r2SCAN gives α-Pt2Si a mass density of 14.99 g/cm³, a crystal binding energy relative to isolated atoms of 6.11 eV/atom and a total DOS at the Fermi energy of 0.235 per eV per atom. Experiment gives it a density of 16.268 g/cm³ (X-ray). r2SCAN gives TiTa2Mn (space group F-43m) a mass density of 11.67 g/cm³, an energy relative to the most stable decomposition products of 131 meV/atom, a crystal binding energy relative to isolated atoms of 5.90 eV/atom and a total DOS at the Fermi energy of 0.89 per eV per atom.